Simulation summary

InGaZnO4 in a low-density amorphous state at 5.24 g/cm³, Zn atom (bonded to 4 O; 3.72 Å from the defect) at interstitial H (charge -1; as a hydroxyl; nearest metals Zn at 2.4 Å, Ga at 2.6 Å, In at 2.6 Å, In at 2.7 Å and Ga at 2.9 Å) | DFT (r2SCAN) (remark: not checked against measurements; a learned potential made the glass; metals trap two of the electrons, and in HSE06 such forms are almost never as stable as charge +1; without the cell's charged background, about 0.2 eV higher per unit of positive charge; with the core hole its sign may differ) | Zn 1s binding energy shift in the initial-state approximation, relative to the Zn mean in the pristine film: -0.27 eV | defect-induced initial-state shift in the Zn 1s binding energy of the same atom: -0.11 eV
methylated amorphous SiO2 as a model for SiOCH, with 2.8 Si–CH3 nm⁻² and 1.4 OH nm⁻², tricarbonyl(2,3-dimethylbutadiene)ruthenium adsorbed, in-plane cell area 1.45 nm² | r2SCAN+rVV10 (remark: one patch of a glass that a learned potential made; the slab may have a lower form) | adsorption-induced dipole moment per cell, positive if its positive end points away from the surface: -0.15 e Å | zero-point vibrational energy correction to E_ads: 0.04 eV | adsorption entropy from harmonic vibrational frequencies at 250 °C and 1 bar: -205 J/(mol K)